compound & case & theory & remark & result \\
\hline
InGaZnO4 (amorphous, quench rate = 3 K/ps) & In atom (neighbours O at 2.06, 2.13, 2.14, 2.14 and 2.31 Å; nearest metal Zn at 2.96 Å; 2.16 Å from the defect) at an O vacancy (charge +1; the missing O was bonded to 3 In; nearest metals In at 2.1 Å, In at 2.2 Å, In at 2.3 Å, Zn at 2.9 Å and Ga at 3.4 Å) & LAK on r2SCAN geometries & a learned potential made the glass; this form is never the stable one in HSE06 & net s spin on the atom (in its PAW sphere) 0.022 electrons; net p spin on the atom (in its PAW sphere) 0.024 electrons; net d spin on the atom (in its PAW sphere) 0.010 electrons \\
amorphous SiO2 surface bearing 4.1 OH groups per nm² & reaction EtSH → SEt* + H* (by S-H scission, opening one of the surface's Si-O bonds; EtSH = ethanethiol), slab cell with a surface area of 1.45 nm² & rev-vdW-DF2//r2SCAN+rVV10 & not checked against measurements; one patch of a glass that a learned potential made; the slab has a lower form & reaction energy (from the separated reactants to the adsorbed products) 0.04 eV \\